First-principles data

| formula | space group | system | theory | remark | result |
|---|---|---|---|---|---|
| Ge | Fd-3m | 30° Shockley partial dislocation with an Ge interstitial, Burgers vector 1/6⟨112⟩, line along ⟨110⟩, glide plane (111), core structure: glide set, with its core atoms paired along the line, one defect per 16.1 Å of line | DFT-r2SCAN | this method missed its lab check in Si | binding energy to the dislocation (positive if they attract, charge 0) 1.69 eV |
| the Σ9 (221)[1-10] symmetric tilt grain boundary in CsCl-type NiAl | - | - | LAK + Landauer transport | the same calculation in r2SCAN missed its lab check on pure metals' clean boundaries; a lower structure may exist | specific resistance 1.18 fΩ m²; mean electron reflection probability 55.5 %; Landauer conductance per area 0.4710 ×10¹⁵ S/m² |
| Ce-substituted Pca2₁ HfO2, 6.25% of cation sites | - | (111)-oriented film at -3% epitaxial strain, biaxial, one Hf30Ce2O64 special quasirandom structure, uniform switching in which polar layers become spacers and vice versa | HSE06 on r2SCAN+rVV10 geometries | not checked against measurements | switching barrier 13.4 meV per formula unit |
| gaseous GeF4(SMe2)⁻ | - | doublet, in loosely held pieces, anion of: (dimethyl sulfide)tetrafluorogermanium | ωB97X-D3(BJ) | - | zero-point energy 2.314 eV |